{"compound": "MoNb3O6", "space_group": "R3", "system": "+1% (0001) biaxial strain", "method": "DFT-r2SCAN", "volume [Å³/atom]": 11.4}